First-principles data

With B3LYP-D4/C-PCM, we obtain for the fourth transition state in the aqueous cleavage of the Ge-N bond of GeF3-NHGe(OH)3 (a cluster model of the oxidised surface of a nitride of Ge) by OH⁻ (3 further explicit waters, etchant at 1 mol/L, associative path; at this point: 2 H transfers) a germanium–nitrogen separation along the bond to the leaving group of 1.983 Å and an imaginary-mode frequency ν_i (magnitude) of 1094 1/cm.